With DFT (PBEsol), we obtain for randomly placed B atoms on N sites in zirconium nitride (No. 225) (2.9 per 100 lattice sites, or 6% of the N sites) a density ρ of 7.30 g cm⁻³ and a ΔV/V_0 vs. the defect-free crystal with equal site count (uncertainty ≥ 0.5 percentage points) of 1.1 %.
Calculations on solid Ta2(C3H9NSi)2(NMe2)6 (C3H9NSi has SMILES C[Si](C)(C)[N-2]) (molecular crystal, space group P-1, 6 formula units per primitive cell) with rev-vdW-DF2 yield a density ρ of 1.721 g cm⁻³.
With rev-vdW-DF2, we obtain for solid Sc(C13H28N3)3 (C13H28N3 has SMILES CC(C)N=C([N-]C(C)C)N(C(C)C)C(C)C) (molecular crystal, space group P21/c, 4 formula units per primitive cell, hypothetical packing copied from the Ce analogue) a density ρ of 1.087 g cm⁻³ and a unit-cell length along the unique axis of 19.730 Å.
Calculations on randomly placed Sb atoms on Al sites in NiAl (Pm-3m) (11.8 per 100 lattice sites, or 24% of the Al sites) with DFT (PBEsol) (remark: a cell changed shape, which a film might not allow) yield a density ρ of 7.02 g cm⁻³ and a ΔV/V_0 vs. the defect-free crystal with equal site count (uncertainty ≥ 0.5 percentage points) of 9.5 %.
With rev-vdW-DF2, we obtain for solid Y(C11H24N3)(C5H5)2 (C11H24N3 has SMILES CC(C)[N-]C(=NC(C)(C)C)NC(C)C) (molecular crystal, space group Pbca, 8 formula units per primitive cell, hypothetical packing copied from the Er analogue) a density ρ of 1.315 g cm⁻³, a shortest lattice parameter of 10.911 Å, a lattice constant along the cell axis of intermediate length of 14.892 Å and a greatest of the three unit-cell edge lengths of 25.959 Å.
With r2SCAN+rVV10, we obtain for P42/nmc-phase Hf0.5Zr0.5O2 whose cation sites are 3.12% Ga and whose anion sites are 1.56% F (stress-free, one quasi-random Zr16Hf15GaO63F cell) a density ρ of 8.151 g cm⁻³ and an effective polar phonon frequency of 180 cm-1.
Calculations on randomly placed F atoms on Rh sites in Rh (Fm-3m) (5.8 per 100 lattice sites) with DFT (PBEsol) (remark: many defects may have changed form on relaxing) yield a density ρ of 12.1 g cm⁻³ and a ΔV/V_0 vs. the defect-free crystal with equal site count (uncertainty ≥ 0.5 percentage points) of -0.3 %.
With r2SCAN+rVV10, we obtain for amorphous-phase Ga2O3 (remark: a learned potential made the glass) a density (ρ) of 5.33 g cm⁻³.
With r2SCAN meta-GGA, we obtain for amorphous TaB2 (remark: not checked against measurements; a learned potential made the glass) a density of 11.28 g/cm³ and a rough bulk modulus of 250 GPa.
Calculations on P21/c monoclinic ZrO2 with 12.5% Y and 6.25% Si cation-site substitution and 3.12% compensating O-site vacancies (stress-free, one quasi-random Zr26Y4Si2O62 cell) with r2SCAN+rVV10 (remark: the monoclinic phase is strongly distorted) yield a density ρ of 5.498 g cm⁻³ and an effective polar phonon frequency of 333 cm-1.
Calculations on randomly placed Co atoms on Cu sites in copper (No. 225) (2.9 per 100 lattice sites, begun with parallel moments) with DFT (PBEsol) (remark: a cell was relaxed with other moments than it ended with) yield a density ρ of 9.35 g cm⁻³ and a ΔV/V_0 vs. the defect-free crystal with equal site count (uncertainty ≥ 0.5 percentage points) of 0.0 %.